DFT results

At the transition-state theory on rev-vdW-DF2//r2SCAN+rVV10 (no better than guessing on published processes) level, the initial uptake of bis(ethylcyclopentadienyl)ruthenium after the inhibitor trimethylamine (100 Pa; a layer with a one-molecule gap in each cell wherever it stays) on bare Ru(0001) versus amorphous Si<sub>3</sub>N<sub>4</sub> with 4.3 NH<sub>2</sub> and 4.3 NH per nm² (precursor gas at 10 Pa) (remark: this method missed its lab check on sticking probabilities; first steps on ideal surfaces, not a film's selectivity; one patch of a glass that a learned potential made; the slab has a lower form; this approach missed its lab check on selectivity; uptake on Ru(0001) may be too high; uptake on Si3N4 is rough) shows an orders of magnitude by which uptake on Ru(0001) is faster than on Si<sub>3</sub>N<sub>4</sub> at 150 °C of 24.2, an orders of magnitude by which uptake on Ru(0001) is faster than on Si<sub>3</sub>N<sub>4</sub> at 250 °C of 20.3 and an orders of magnitude by which uptake on Ru(0001) is faster than on Si<sub>3</sub>N<sub>4</sub> at 350 °C of 17.1.